DFT results

CGa₆Hf₁₀ (P3̄1m) by r2SCAN => absorption of a small sphere in water (400 to 700 nm) 16 μm²/μm³, absorption of a small sphere in water (700 to 1350 nm) 5.7 μm²/μm³
Cu₂Pd₈Sn (C2/m) by r2SCAN => absorption of a small sphere in water (400 to 700 nm) 18 μm²/μm³, absorption of a small sphere in water (700 to 1350 nm) 4.2 μm²/μm³
CuZn (Pnma) by r2SCAN => absorption of a small sphere in water (400 to 700 nm) 26 μm²/μm³, absorption of a small sphere in water (700 to 1350 nm) 1.0 μm²/μm³
CaN₄NiTa₂ (Cmcm) by r2SCAN => absorption of a small sphere in water (400 to 700 nm) 10 μm²/μm³, absorption of a small sphere in water (700 to 1350 nm) 6.2 μm²/μm³
CaCuGa₂Ni (I4̄m2) by r2SCAN => absorption of a small sphere in water (400 to 700 nm) 27 μm²/μm³, absorption of a small sphere in water (700 to 1350 nm) 5.5 μm²/μm³
AsP₂Sc₄Se (P2/m) by r2SCAN => absorption of a small sphere in water (400 to 700 nm) 12 μm²/μm³, absorption of a small sphere in water (700 to 1350 nm) 7.9 μm²/μm³
AlNi₄Y (F4̄3m) by r2SCAN => absorption of a small sphere in water (400 to 700 nm) 20 μm²/μm³, absorption of a small sphere in water (700 to 1350 nm) 4.0 μm²/μm³
CuLa₂Pd₃Sb₄ (P4̄m2) by r2SCAN => absorption of a small sphere in water (400 to 700 nm) 16 μm²/μm³, absorption of a small sphere in water (700 to 1350 nm) 7.5 μm²/μm³